{"formula": "B2 CuSc", "sg": "No. 221", "xc": "r2SCAN", "remark": "not checked against measurements", "electron-phonon mass enhancement parameter λ": 0.476, "transport EPC constant λ_tr": 0.625, "ω_log [meV]": 11.3}
{"formula": "CaCo₂Si₂", "sg": "No. 139", "xc": "r2SCAN", "remark": "not checked against measurements", "electron-phonon mass enhancement parameter λ": 0.180, "λ_tr along the a axis": 0.184, "λ_tr along the c axis": 0.189, "ω_log [meV]": 27.4}
{"formula": "V3B2", "sg": "P4/mbm", "xc": "r2SCAN", "remark": "not checked against measurements", "electron-phonon mass enhancement parameter λ": 0.181, "λ_tr along the a axis": 0.187, "λ_tr along the c axis": 0.185, "ω_log [meV]": 41.5}
{"formula": "TaPd2", "sg": "Immm", "xc": "r²SCAN + SOC", "remark": "not checked against measurements", "electron-phonon mass enhancement parameter λ": 0.484, "λ_tr along the a axis": 0.593, "λ_tr along the b axis": 0.419, "λ_tr along the c axis": 0.404, "ω_log [meV]": 11.6}
{"formula": "D022 Al₃Ti", "case": "D0_22 structure", "xc": "PBEsol", "remark": "not checked against measurements", "electron-phonon mass enhancement parameter λ": 0.162, "λ_tr along the a axis": 0.180, "λ_tr along the c axis": 0.160, "ω_log [meV]": 30.0}
{"formula": "B2 AuZn", "sg": "No. 221", "xc": "r2SCAN", "remark": "not checked against measurements; the phonons aren't converged; the lattice has imaginary phonons at 295 K in one or more functionals", "electron-phonon mass enhancement parameter λ": 0.752, "transport EPC constant λ_tr": 0.942, "ω_log [meV]": 4.59}
{"formula": "PtCu3", "sg": "Pm-3m", "xc": "RPBE", "remark": "not checked against measurements", "electron-phonon mass enhancement parameter λ": 0.129, "transport EPC constant λ_tr": 0.135, "ω_log [meV]": 14.3}
{"formula": "CrB-type CaSi", "sg": "Cmcm", "xc": "r2SCAN", "remark": "not checked against measurements", "electron-phonon mass enhancement parameter λ": 0.242, "λ_tr along the a axis": 0.281, "λ_tr along the b axis": 0.230, "λ_tr along the c axis": 0.253, "ω_log [meV]": 23.7}
{"formula": "L12 Ir₃Ta", "xc": "RPBE", "remark": "not checked against measurements", "electron-phonon mass enhancement parameter λ": 0.211, "transport EPC constant λ_tr": 0.205, "ω_log [meV]": 17.6}
{"formula": "B19 IrW", "sg": "No. 51", "xc": "PBEsol", "remark": "not checked against measurements", "electron-phonon mass enhancement parameter λ": 0.427, "λ_tr along the a axis": 0.432, "λ_tr along the b axis": 0.456, "λ_tr along the c axis": 0.367, "ω_log [meV]": 17.6}
{"formula": "cubic Al₃Zr", "xc": "r2SCAN", "remark": "not checked against measurements", "electron-phonon mass enhancement parameter λ": 0.401, "transport EPC constant λ_tr": 0.445, "ω_log [meV]": 24.5}
{"formula": "CaCu₄In", "sg": "No. 216", "xc": "r2SCAN", "remark": "not checked against measurements", "electron-phonon mass enhancement parameter λ": 0.348, "transport EPC constant λ_tr": 0.345, "ω_log [meV]": 14.2}
{"formula": "Al₃Ru₂", "sg": "No. 139", "xc": "r²SCAN + SOC", "remark": "not checked against measurements", "electron-phonon mass enhancement parameter λ": 0.166, "λ_tr along the a axis": 0.159, "λ_tr along the c axis": 0.187, "ω_log [meV]": 24.6}
{"formula": "Rh₃W", "sg": "No. 194", "xc": "PBEsol", "remark": "not checked against measurements", "electron-phonon mass enhancement parameter λ": 0.372, "λ_tr along the a axis": 0.359, "λ_tr along the c axis": 0.371, "ω_log [meV]": 21.6}
{"formula": "YIr2Si2", "sg": "I4/mmm", "xc": "r2SCAN", "remark": "not checked against measurements", "electron-phonon mass enhancement parameter λ": 0.347, "λ_tr along the a axis": 0.373, "λ_tr along the c axis": 0.339, "ω_log [meV]": 20.7}
{"formula": "Ag₅Sr", "sg": "No. 191", "xc": "r2SCAN", "remark": "not checked against measurements", "electron-phonon mass enhancement parameter λ": 0.279, "λ_tr along the a axis": 0.268, "λ_tr along the c axis": 0.267, "ω_log [meV]": 8.46}